[r²SCAN shifted to the HSE06 gap] BiRuSbO6 in P-31c: RI (long-wavelength limit) = 2.60, electronic contribution to the dielectric constant = 6.75, real part of the complex refractive index at 589 nm = 2.29, optical birefringence (λ → ∞) = 0.362, Δn(589 nm) = 0.219, direct absorption edge (α = 1 μm⁻¹) = 1.77 eV
[r2SCAN meta-GGA] α-ZrSi: bulk modulus B_0 = 149 GPa
[r²SCAN + SOC] Na2YAcSe4 (sodium yttrium actinium selenide) in P2/m: energy separation of the spin-split valence bands = 0.00 meV, valence-band spin-splitting constant = 0.00 eV Å, energy separation of the spin-split conduction bands = 0.00 meV, coefficient α of the linear-in-k spin splitting in the conduction band = 0.00 eV Å
[r²SCAN+rVV10] YMg2Sb2 (yttrium magnesium antimonide) in P-3m1: bare Drude plasma energy = 3.65 eV, smallest principal Drude plasma energy ħω_p = 0.82 eV, lowest plasmon energy = 13.86 eV, threshold photon energy ħω_ib for interband absorption = 0.60 eV, α_s (opaque sample) = 60 %, T_vis of a 10 nm film = 40 %
[HSE06 hybrid DFT] mullite-type PrMn2O5 (remark: 4f moments left out): highest Mn on-site moment magnitude within atom-centered spheres = 3.28 μ_B
[r2SCAN meta-GGA] Sr2PtAgIn4 in Amm2: hyperbolic spectral bandwidth Δ(ħω) = 0.00 eV, mean interband ε″ (800–2500 nm) = 33
[r²SCAN+rVV10] Ba2LaTe3 (barium lanthanum telluride) in C2/m: formation energy from the elements = -2.0 eV atom⁻¹
[r2SCAN meta-GGA] Cu3InSe4 (copper indium selenide) in I-42m: Se 4p-band center vs. E_F (occupied states) = -3.21 eV
[r2SCAN meta-GGA] NaScP2S6 in Fdd2: magnitude of the Sc quadrupole coupling constant = 1.88 MHz, highest-frequency Sc NQR line = 0.382 MHz, zz component of the P electric-field-gradient tensor in its principal axis system = -0.46 ×10²¹ V/m², η_Q(P) = 0.43
[r2SCAN meta-GGA] KPtNpS3 (potassium platinum neptunium sulfide) in Cmcm, 237Np Mössbauer spectroscopy: Np IS vs. NpAl2 = 3 mm/s
[r²SCAN+U] Zn2MnSbO6 in P2_1/m: Sb 5p electron count per atom (filled states) = 1.1, VBM-referenced center of mass of the occupied Sb 5p partial DOS = -5.86 eV, O 2p electron count per atom (filled states) = 5.2, VBM-referenced center of mass of the occupied O 2p partial DOS = -3.58 eV
[GW (G0W0 from HSE06)] CaGa2As2 (calcium gallium arsenide) in R-3m: theoretical electronic band gap = 0.7 eV
[r2SCAN meta-GGA] Mg15Fe intermetallic in P-6m2: Bader partial charge averaged over Fe sites = -4.61 e
[r2SCAN meta-GGA] LaZn2Al intermetallic in Amm2: absorption cross section per unit volume of a small sphere in water from 400 to 700 nm = 12 μm²/μm³, absorption cross section per unit volume of a small sphere in water from 700 to 1350 nm = 3.7 μm²/μm³
[r2SCAN meta-GGA] RaOsF6 (radium osmium fluoride) in R-3m: ⟨V_Bader⟩(Ra) = 26.5 Å³, ⟨V_Bader⟩(Os) = 11.8 Å³, ⟨V_Bader⟩(F) = 14.4 Å³
[r²SCAN shifted to the HSE06 gap] Rb2LiPdF6 (rubidium lithium palladium fluoride) in I4/mmm: RI (long-wavelength limit) = 1.62, electronic contribution to the dielectric constant = 2.62, real part of the complex refractive index at 589 nm = 1.65, optical birefringence (λ → ∞) = 0.035, Δn(589 nm) = 0.033, Abbe number = 18
[r²SCAN+rVV10] C20H24N2O10 in P-1: theoretical electronic band gap = 2.5 eV
[r²SCAN+rVV10] Ba3Ta2Se8 (barium tantalum selenide) in P2: E above hull = 0.0 meV/atom, cohesive energy E_c = 5.07 eV atom⁻¹, density = 6.36 g/cm3, SOC-corrected formation energy = -1.607 eV atom⁻¹
[r²SCAN+U] Li4ZnFeO6 (lithium zinc iron oxide) in C2: electron effective mass along the b axis = 3.7 m_e, m_e* (15° from c*) = 4.5 m_e, electron effective mass at 15° from the a axis = 48 m_e
[r2SCAN meta-GGA] Pd3In2Sb2 (palladium indium antimonide) in P2_1/c: ⟨V_Bader⟩(Pd) = 20.1 Å³, ⟨V_Bader⟩(In) = 20.6 Å³, ⟨V_Bader⟩(Sb) = 26.0 Å³
[r²SCAN+rVV10] alpha-Cu(H2PO2)2: theoretical hydrostatic deformation potential of the lowest direct gap (dE/d ln V) = 2.68 eV, fractional change in magnetic moment per fractional change in volume = 0.06, modulus of hydrostatic compression = 22.3 GPa
[r2SCAN meta-GGA] Ca2AgZn5 intermetallic in Cmcm: Bader partial charge averaged over Ca sites = 1.39 e, Bader partial charge averaged over Ag sites = -0.99 e, Bader partial charge averaged over Zn sites = -0.36 e
[HSE06 hybrid DFT] NaTlOsCl6 in C2: theoretical minimum vertical gap between the valence and conduction bands = 1.59 eV
[r2SCAN meta-GGA] CuSbTeO6 in P-31c, 121Sb Mössbauer spectroscopy: Sb IS vs. InSb = 6.95 mm/s, quadrupolar coupling constant at the Sb nucleus = -3.01 mm/s, zz component of the Sb electric-field-gradient tensor in its principal axis system = 6.86 ×10²¹ V/m², η_Q(Sb) = 0.00